Computed values

Ag3Ba2PdSb4 (P-4m2, no. 115), H_i^×, supercell size: 30 atoms | r2SCAN | max. displacement of host atoms 0.215 Å
Ni7Si (Fm-3m, no. 225), C_i^×, supercell size: 32 atoms | r2SCAN | max. displacement of host atoms 0.223 Å
In5Al2P4Sb3 (Cm), neutral Al interstitial, 42-atom cell | r2SCAN | max. displacement of host atoms 1.063 Å
Ca2YCu2 (P4/mbm), neutral O interstitial, 30-atom cell | r2SCAN | max. displacement of host atoms 0.138 Å
BrIPb (R-3m, no. 166), Pb_i^×, supercell size: 24 atoms | r²SCAN+D3(BJ) | max. displacement of host atoms 0.726 Å
Ba4LaO12Sn3 (Im-3m, no. 229), Ar_i^×, supercell size: 40 atoms | PBEsol | max. displacement of host atoms 0.546 Å
MoPd4 (I4/m, no. 87), H_i^×, supercell size: 30 atoms | r2SCAN | max. displacement of host atoms 0.056 Å
CaPt4Si2 (P42/mnm), neutral Si interstitial, 28-atom cell | r2SCAN | max. displacement of host atoms 0.812 Å
Ba3NaNbO6 (R-3c, no. 167), Ba_i^×, supercell size: 44 atoms | r2SCAN | max. displacement of host atoms 0.876 Å
CaCuS2ScTe (Cmcm, no. 63), Cu_i^×, supercell size: 36 atoms | r2SCAN | max. displacement of host atoms 0.254 Å
C6Hf4NbTi (P3m1, no. 156), C_i^×, supercell size: 48 atoms | r2SCAN | max. displacement of host atoms 0.419 Å
Ca9In4N (P-1, no. 2), N_i^×, supercell size: 28 atoms | r2SCAN | max. displacement of host atoms 0.364 Å
Ag7Ca3Pd2 (C2/m, no. 12), H_i^×, supercell size: 36 atoms | r2SCAN | max. displacement of host atoms 0.134 Å
CaSb2S4 (P1), neutral S interstitial, 28-atom cell | PBEsol | max. displacement of host atoms 1.540 Å
Ge2NSc2Y2 (I4/mmm, no. 139), C_i^×, supercell size: 35 atoms | r2SCAN | max. displacement of host atoms 0.127 Å
As4In7N2P (Imm2, no. 44), P_i^×, supercell size: 28 atoms | r2SCAN | max. displacement of host atoms 0.973 Å
Ca2Ru3O8 (C2/m), neutral Cu interstitial, 26-atom cell | PBEsol | max. displacement of host atoms 0.198 Å
Pt2Se10Ta2Ti (P1, no. 1), Se_i^×, supercell size: 30 atoms | r²SCAN+D3(BJ) | max. displacement of host atoms 0.445 Å
BGaNP (Pmc21, no. 26), V_P^×, supercell size: 32 atoms | r2SCAN | max. displacement of host atoms 0.409 Å
SnZr2 (I4/mcm, no. 140), B_i^×, supercell size: 24 atoms | r2SCAN | max. displacement of host atoms 0.325 Å
Ir2AuZn3 (Cmmm), neutral Zn-on-Ir antisite, 24-atom cell | r2SCAN | max. displacement of host atoms 0.092 Å
Mg6GaSn (P4/mmm), neutral C interstitial, 32-atom cell | r2SCAN | max. displacement of host atoms 0.127 Å
IrMoO6Ru (P3m1, no. 156), H_i^×, supercell size: 36 atoms | r2SCAN | max. displacement of host atoms 0.489 Å
Ag2Al6Ga (C2/m, no. 12), N_i^×, supercell size: 27 atoms | r2SCAN | max. displacement of host atoms 0.368 Å
AlAs2Ga3N2 (Cm, no. 8), As_Ga^× (site 2 of 3), supercell size: 32 atoms | r2SCAN | max. displacement of host atoms 0.423 Å
C2Ge3 (Imm2, no. 44), H_i^×, supercell size: 30 atoms | r2SCAN | max. displacement of host atoms 0.482 Å
Al2Cu9Ge (P4/mmm, no. 123), O_i^×, supercell size: 48 atoms | r2SCAN | max. displacement of host atoms 0.319 Å
Ca6O8Ru (I4/mmm, no. 139), H_i^×, supercell size: 30 atoms | PBEsol | max. displacement of host atoms 0.469 Å
Pd3NiSe4 (P42/m), neutral Ni interstitial, 32-atom cell | r2SCAN | max. displacement of host atoms 0.219 Å
W2SeTe3 (P-3m1), neutral Te interstitial, 48-atom cell | r²SCAN+rVV10 (remark: doubtful: a label or description may not fit the structure that was computed) | max. displacement of host atoms 1.736 Å
Ag2Au9Pd (P4/mmm, no. 123), V_Ag^×, supercell size: 24 atoms | r2SCAN | max. displacement of host atoms 0.062 Å
AuCa4Ga3 (Pmm2, no. 25), Au_Ga^× (site 2 of 3), supercell size: 32 atoms | r2SCAN | max. displacement of host atoms 0.068 Å